Simulation summary

ωB97M-V//ωB97X-D3(BJ) gives the gas-phase dissociation IrCp(CO) → IrCp + CO (remark: not checked against measurements; far from the other functionals; a ground state's spin is unsure) a BDE at 0 K of 2.75 eV.

transition-state theory on rev-vdW-DF2//r2SCAN+rVV10 predicts that the etch step (*Si)3Si• + CH3Cl(g) → (*Si)3SiCl + CH3(g) (the dangling bond taking Cl from CH3Cl) on Si(111) with one F on each top Si atom (1.15 nm² slab cell) (remark: r2SCAN+rVV10 missed its lab check on barriers; semilocal DFT tends to lower or remove radicals' barriers) has a log10 of the pseudo-first-order rate constant in s⁻¹ per free site, from the gas at 1 Torr and 250 °C of 4.2, a log10 of the pseudo-first-order rate constant in s⁻¹ per free site, from the gas at 1 Torr and 600 °C of 4.0, a log10(k/s⁻¹) from the adsorbed state at 25 °C of 10.0, a log10(k/s⁻¹) from the adsorbed state at 250 °C of 11.1 and a log10(k/s⁻¹) from the adsorbed state at 600 °C of 11.7.

HISS predicts that near-interface oxygen vacancy in a-Al$_{2}$O$_{3}$/a-InGaZnO$_{4}$ (5.1 Å into the amorphous Al2O3 from interface 2, total charge +1, reaction: H in the O vacancy → the vacancy + H on a nearby anion) (remark: one path at one site in one model; not checked against measurements) has an E$_{a}$ (forward) of 2.19 eV, a reverse reaction barrier of 0.53 eV and an energy change of the reaction (products minus reactants) of 1.66 eV.

r2SCAN+rVV10 gives the band of the rock of CH3 bonded to Si (the highest in wavenumber of 3 such; 3 modes per cell) at the reacting site after the step Si-H* + SiMe3(NMe2) → Si-SiMe3* + HNMe2 on Si0.5Ge0.5(100)-(2×1), with one H on each dimer atom (1.2 nm² cell) (remark: one random arrangement of the alloy; the product may have lower forms) a harmonic freq. (intensity-weighted avg.) of 847 cm-1 and a ν̃_harm with H replaced by ²H of 709 cm-1.

r2SCAN with semicore states gives an In atom (bonded to 5 O at 2.02 to 2.57 Å) in amorphous InGaZnO4 of low density (5.24 g/cm³) (defect-free, quenched sample 1) (remark: such values missed their lab check, which had only other elements; a learned potential made the glass) an indium-115 quadrupolar coupling C_Q of 285 MHz.

r2SCAN+rVV10//rev-vdW-DF2 gives B* on Mo(110) with 8.0 pre-adsorbed O* per nm² (slab cell with a surface area of 1.12 nm²) (remark: the same calculation in rev-vdW-DF2 missed its lab check on clean surfaces) a formation energy referenced to gas-phase BH$_{3}$ and H$_{2}$ of -0.75 eV and an E$_{ads}$ − E$_{ads}$(clean surface), positive if weaker of 0.32 eV.

r2SCAN meta-GGA gives Pd on Ni's site in NiSi2 (space group Fm-3m) (remark: not checked against measurements) a relaxation volume ΔV$_{rel}$ of 9.1 Å³, a strain derivative of the formation energy under tensile biaxial strain in the (001) plane of -57 meV/% and a dE_f/dε (uniaxial stress ∥ [100], tensile ε > 0) of -17 meV/%.

r2SCAN-D4//ωB97X-D3(BJ) gives Cl atom elimination from SnClI upon gas-phase electron capture to leave the SnI⁻ anion (remark: not checked against measurements) a thermodynamic threshold energy at 0 K of 2.27 eV.

RPBE//r2SCAN+rVV10 predicts that the reaction HfCpCl3 → Hf(C5H5)Cl2* + Cl* (HfCpCl3 = trichloro(cyclopentadienyl)hafnium) on clean Pt(111) (in-plane cell area 1.07 nm²) (remark: not checked against measurements; its electronic state is in doubt) has a ΔE$_{rxn}$ (separated reactants → adsorbed products) of 0.59 eV.

HSE06 hybrid DFT gives N on the Al site in aluminium nitride (charge +3, spin 1/2, about Cs symmetry, nucleus: N with 4 Al at 1.86 to 1.91 Å, 2.9 Å from the atom with the most spin, mean of 2 alike) an a$_{iso}$(¹⁴N) of 3.58 MHz, a ¹⁴N anisotropic hyperfine constant b (A∥ = a + 2b) of 2.27 MHz, a quadrupolar coupling constant C$_{Q}$ for nitrogen-14 of -0.07 MHz, a spin density integrated over the atom's Voronoi cell of 0.038 electrons, an integrated s spin density inside the atomic PAW sphere of 0.002 electrons and a spin-up minus spin-down p occupation in the atom's PAW sphere of 0.029 electrons.

r2SCAN-D4//ωB97X-D3(BJ) gives gaseous CoHCl2 (name: dichlorohydridocobalt) (remark: not checked against measurements; not a one-electron transition, so may not be a spectrum's first strong band) a vertical detachment energy (VDE) of the anion of 3.83 eV.

r2SCAN ΔSCF gives C on Si's site next to N on O's site in α-quartz SiO2 (space group P3221) (charge -1, atom: Si with 1 N at 1.63 Å and 3 O at 1.65 to 1.66 Å, 1.6 Å from the defect) (remark: such values missed their lab check; the frozen core may make Si's shifts 10 to 20% too large) an E$_{B}$(Si 2p) − E$_{B}$(Si 2p, perfect crystal) of -1.96 eV, an initial-state component of the silicon 2p XPS chemical shift, referenced to the defect-free host of -1.69 eV and a final-state contribution to the Si 2p core-level shift relative to the perfect crystal of -0.27 eV.

optB88-vdW//rev-vdW-DF2 predicts that Co(CH$_{2}$CHCH$_{2}$)(CO)$_{3}$* on Co/Si-terminated CoSi(100) (remark: the same calculation in rev-vdW-DF2 missed its lab check on binding energies; some starts fell apart, so it may be short-lived) has a ΔG of adsorption at 200 °C and a pressure of 10 Pa, harmonic adsorbate model of -0.42 eV, a ΔG of adsorption at 300 °C and a pressure of 10 Pa, harmonic adsorbate model of -0.10 eV and a ΔG of adsorption at 400 °C and a pressure of 10 Pa, harmonic adsorbate model of 0.21 eV.

r2SCAN+rVV10 gives Fe_6/graphene (energetically preferred flat adsorption geometry) a d$_{min}$(Fe-Fe) in the cluster of 2.29 Å, a distance to the nearest surface C atom of 2.08 Å, a net Bader charge of the cluster of 1.58 e, a total Hirshfeld spin moment of the cluster of 19.2 μ_B and a cluster–support adhesion energy, E$_{adh}$ (gas-phase cluster fixed in the adsorbed geometry as reference, positive for binding) of 1.89 eV.

LC-ωPBE-D3(BJ)/SMD//B3LYP-D4 with no outer waters predicts that [NbOF$_{2}$(OH)(H$_{2}$O)$_{2}$](aq) + HF(aq) = [NbOF$_{3}$(H$_{2}$O)$_{2}$](aq) + H$_{2}$O (remark: not checked against measurements, and ωB97M-V/SMD's mean absolute error on binding constants is 8.1 log units) has a log K at 25 °C of 7.6.

ωB97M-V//ωB97X-D3(BJ) gives gaseous VBr3 (name: vanadium tribromide) (remark: not checked against measurements; unsure, as CCSD(T) disagrees) an ionisation energy (vertical) of 9.47 eV and an IE_ad of 9.20 eV.

r2SCAN meta-GGA predicts that a Ga atom (bonded to 4 O; 3.83 Å from the defect) at an O vacancy (charge 0; the missing O was bonded to 2 In, 1 Ga and 1 Zn; nearest metals In at 1.4 Å, Ga at 1.6 Å, In at 2.5 Å, Zn at 2.6 Å and Ga at 3.7 Å) in amorphous indium gallium zinc oxide with an atomic ratio of In:Ga:Zn = 1:3:2 (remark: not checked against measurements; a learned potential made the glass; with the core hole its sign may differ) has an initial-state Ga 1s binding energy relative to the average for gallium in the defect-free film of 0.23 eV and an initial-state contribution to the Ga 1s binding energy shift, referenced to the same atom with no defect present of 0.07 eV.

r2SCAN on r2SCAN+rVV10 geometries gives a C atom (bonded to 3 H and N; one of 4 alike) of intact adsorbed SiMe2(NMe2)2 on clean (100)-oriented TiN surface (adsorbate coverage of 0.86 per nm²) (remark: the hole is probably overscreened in this small cell) an atoms-in-molecules (AIM) charge on C with the core vacancy present and its charge counted of -0.86 e and a Bader electron gain ΔN of the adsorbate in response to core ionization (overestimates the transferred charge) of 0.61.

PBEsol ΔSCF on r2SCAN+rVV10 geometries gives a Hf atom (in C11H24HfN3; bonded to 3 N and 5 C, and to 2 O of the surface) of reacted HfCp(NMe2)3 (split into C9H17HfN2 (on O) and C2H7N (with H from the slab, with no bond to the surface)) on a-HfO$_{2}$ (6.7 OH/nm²) (adsorbate coverage of 0.84 per nm²) (remark: its lab check passed, but had no case like this; one small patch, and a learned potential made the glass; its calibration, in a metal, may not carry over; other products may be lower; less sure for a transition metal in a compound) a BE(Hf 4f7/2) relative to E$_{vac}$ of the surface prior to adsorption (single-line experimental calibration) of 19.60 eV.

r2SCAN+rVV10 predicts that a surface Cu atom (bonded to 9 Cu, and to I of the adsorbate; level with the adsorbate-free surface's top heavy atom; one of 5 alike) beside intact adsorbed HfI4 on bare Cu(111) (coverage 1.14 per nm²) has a shortest Cu–Cu bond of 2.49 Å, a maximum Cu–Cu bond length of 2.53 Å and a surface–adsorbate Cu–I bond length of 2.92 Å.

r2SCAN+rVV10//rev-vdW-DF2 gives the dissociation of adsorbed CH$_{3}$OH to adsorbed CH$_{3}$ and OH on the Rh(111) surface with CO preadsorbed at a coverage of 9.9 nm⁻² (slab cell with a surface area of 1.01 nm²) (remark: the same calculation in rev-vdW-DF2 missed its lab check on clean surfaces' barriers; the barrier may be too high, as the path starts above the reactants' lowest state; the slab's lower magnetic state isn't used) an energy barrier for the surface reaction from the adsorbed initial state of 2.18 eV, a reverse reaction barrier with respect to separately adsorbed products of 1.73 eV, a transition-state energy referenced to the vapour-phase reactant of 1.19 eV and a coverage-induced shift of the transition-state energy from its clean-surface value, both relative to the gas phase of 0.09 eV.

r2SCAN+rVV10 predicts that a 3-layer stack of BN in Ab Bc Ca stacking (anion positions in capital letters, lowest atomic plane first) (remark: not checked against measurements) has a layer-projected weight of the conduction band minimum (CBM) on layer 2 from the bottom of 45 % and a layer-projected weight of the conduction band minimum (CBM) on layer 3 from the bottom of 41 %.

RPBE on rescaled r2SCAN geometries gives a free-standing 1.04 nm diameter [110] nanowire of W (space group Im-3m) (24 atoms per repeat) a density of states at the Fermi level of 0.881 states/(eV atom).

r2SCAN-D4//ωB97X-D3(BJ) predicts that the gas-phase dissociative ionization e⁻ + tBuOH → CH3C(CH2)(CH3)OH⁺ (rearranged) + H + 2 e⁻ (parent molecule: tert-butanol) has a thermodynamic threshold energy at 0 K of 10.01 eV.

r2SCAN+rVV10 predicts that Al(OEt)3 adsorbed on hydroxylated α-Al2O3(0001), with 15.3 bridging OH per nm² (not dissociated, surface concentration 0.73E14 cm-2) (remark: not checked against measurements; counts from the monomer, though the vapour can be largely dimers) has an E$_{ad}$ (negative values indicate attraction to the surface) of -2.91 eV.

harmonic transition-state theory on rev-vdW-DF2 predicts that the reaction cyclo[CH(SiCl$_{3}$)CHCHCHCH]* → cyclo[CH(SiCl$_{2}$)CHCHCHCH]* + Cl* on Si-terminated TaSi$_{2}$(10$\bar{1}$2) (remark: this method missed its lab check on barriers) has a log10 k$_{fwd}$ (s⁻¹) at 200 °C of -1.3, a log10 k$_{fwd}$ (s⁻¹) at 300 °C of 1.2, a log10 k$_{fwd}$ (s⁻¹) at 400 °C of 3.0, a log10 k$_{b}$ (s⁻¹ per site, unit coverages) at 300 °C of -7.0 and a log10 of the reactive uptake coefficient per gas-surface collision at T = 300 °C of -7.1.

DFT-LDA gives polar orthorhombic (Pca21) ZrO2 with La on 6.25% of the cation sites and W on 3.12% of the cation sites (stress-free, one quasi-random Zr29La2WO64 cell, single domain, axis 1 the long one and 3 along the polarization as counted from fluorite) (remark: not checked against measurements) an elastic constant C$_{44}$ of 82 GPa, an elastic constant C$_{55}$ of 83 GPa and an elastic constant C$_{66}$ of 117 GPa.

PBEsol on r2SCAN geometries gives substitutional Li on the Ti site in amorphous TiN (mean of the per-site values) (remark: not checked against measurements; a learned potential made the glass; sites were chosen for an easy hop of the host's atom) a dopant–vacancy pair binding energy, adjacent Ti vacancy, positive if attractive of -0.08 eV.

HSE06 on r2SCAN geometries gives an O atom (bonded to 2 In and 1 Ga; 2.62 Å from the defect) at an O vacancy (charge +2; the missing O was bonded to 1 In and 2 Ga; nearest metals Ga at 2.0 Å, In at 2.1 Å, Ga at 2.3 Å, Zn at 2.7 Å and In at 3.4 Å) in amorphous indium gallium zinc oxide with an atomic ratio of In:Ga:Zn = 3:1:1 (remark: such values missed their lab check; a learned potential made the glass) a ¹⁷O NMR quadrupolar coupling parameter C_Q of 4.53 MHz.

DFT-LDA predicts that wurtzite Ga$_{0.75}$Sc$_{0.25}$N doped with 4.17% B on the cation sites (no applied stress, one SQS realization with cell contents Ga$_{34}$Sc$_{12}$B$_{2}$N$_{48}$, uniformly poled (one domain)) (remark: not checked against measurements) has an elastic constant C$_{11}$ of 309 GPa, an elastic constant C$_{12}$ of 150 GPa, an elastic constant C$_{13}$ of 128 GPa, an elastic constant C$_{33}$ of 271 GPa and an elastic constant C$_{44}$ of 82 GPa.

a collision-limit estimate on PBE0-D3(BJ) with Lindemann falloff gives the gas-phase reaction Al(CH3CH(CH2)CH3)2Cl → Al(CH3CH(CH2)CH3)2 + Cl (remark: not checked against measurements) an upper bound on the rate constant as log10(k/s⁻¹), 300 °C, 100 Pa N$_{2}$ of -29.0.

HSE06 on r2SCAN+rVV10 geometries gives rutile TiO2 with 2 Al for Ti and 1 O vacancy in 8 formula units (lowest arrangement found, (101) film at +1% biaxial strain, space group P1) (remark: not checked against measurements) a computed energy band gap of 3.78 eV.